According to r2SCAN, ThCuSnSb (space group P4/nmm) has a net magnetization of 0.00 μ_B/atom. At the r2SCAN level, triclinic PbPd(CO3)2 (space group P-1) shows an E_form of -1.23 eV/atom. According to isotropic Eliashberg theory in PBEsol, ZrBH (space group R-3m) has a superconducting critical temperature Tc from the isotropic Eliashberg equations of 0.0 K. At the r2SCAN+rVV10 level, tetragonal NaIn3Bi (space group P4mm) shows a net magnetization of 0.00 μ_B/atom. According to r2SCAN+rVV10, from the Fermi surface, monoclinic Ho2Sb5 (space group P21/m) has a ⟨ħω_p⟩ of 1.81 eV. At the r2SCAN level, tetragonal Mg2AgH (space group I-4m2) shows a volume of 15.4 Å3/atom. At the PBE level, Mg4AlB (space group P6/mmm) shows a ρ of 1.88 g/cc, a signed distance to the hull of all other phases (positive above) of 380 meV/atom, a cohesive energy of 2.27 eV/atom and a total density of states (TDOS) at EF of 0.43 per eV per atom. According to r2SCAN, SrPd9Sb2P3 (space group P63/mmc) has an E_form of -0.63 eV/atom. According to time-dependent LDA, tetragonal MoReB2 (space group I41md) has a position of the main maximum of −Im(1/ε) in TD-DFT of 27.8 eV. According to r2SCAN+rVV10, rhombohedral BiAsTeS2 (space group R3m) has an E_form of -0.23 eV/atom. At the r2SCANh level, rhombohedral Li2C6I (space group R3m) shows a net magnetization of 0.00 μ_B/atom. According to r2SCAN, CsPd2Si2 (space group I4/mmm) has a volume of 25.3 Å3/atom. According to Boltzmann equation in PET-MAD, on a structure that the potential relaxed and DFT didn't, cubic cadmium indium sulfide (CdIn2S4) (space group Fd-3m) (temperature: 300) has a wave-like tunneling fraction of κL at 300 K from the Boltzmann transport equation with a machine learning potential of 8 %, a relative contribution of four-phonon processes to the scattering of heat-carrying modes at 300 K, from the Boltzmann transport equation with a machine-learned potential of 9 % and a mean free path above which phonons carry half of the heat at 300 K (Boltzmann transport, machine-learned potential) of 97.5 nm. At the r2SCAN, of the electrons alone, at long wavelengths level, trigonal LaCuTe2 (space group P3m1) shows a birefringence δ of 0.005 and a refractive index (RI) of 3.241. According to scattering in proportion to the density of states in r2SCAN with spin-orbit coupling, kesterite-type Cu2ZnSiTe4 (temperature: 600) has a Seebeck coefficient S at 600 K and zero doping for a scattering rate proportional to the density of states of -198 uV/K. According to r2SCAN, tetragonal SrLaNi3As3O (space group P4/nmm) has an E_form of -1.31 eV/atom. According to r2SCAN, hexagonal Pt3CdGa2 (space group P6/mmm) has a ρ(300 K) for 8 nm × 8 nm wire from r2SCAN of 8.9 μΩ-cm. At the HSE06 level, orthorhombic Rb2CuTaS4 (space group Fddd) shows an E_form of -1.22 eV/atom. At the PBEsol, at 300 K with vibrations level, tetragonal ScSiB (space group I41md) shows an atomic volume at 300 K with phonon contributions (PBEsol) of 12.73 Å3/atom. According to r2SCAN, tetragonal LiRu2B2 (space group I41/amd) has a volume of 9.9 Å3/atom. At the isotropic Eliashberg theory in r2SCAN level, orthorhombic Li3Pd2H5 (space group Immm) shows a r2SCAN-based critical temperature within the isotropic Migdal–Eliashberg formalism of 10.4 K. At the r2SCAN level, rhombohedral NaBiPo2 (space group R-3m) shows a volume of 35.5 Å3/atom. At the r2SCAN level, orthorhombic Er2NiGe6 (space group Amm2) shows a volume of 18.7 Å3/atom. At the r2SCAN level, trigonal ScMgB (space group P-3m1) shows a ρ of 2.66 g/cc, a signed distance to the hull of all other phases (positive above) of 21 meV/atom, a cohesive energy of 4.42 eV/atom and a total density of states (TDOS) at EF of 0.66 per eV per atom.